Calculated properties

When δ′-Ti$_{2}$N is calculated with PBE, the calculated E$_{g}$ is 0.00 eV.
We ran PBE on Sc$_{2}$Pt$_{4}$InAl intermetallic (P4/mmm) and found that its shear modulus is 26.2 GPa and its modulus of elasticity in tension is 74 GPa.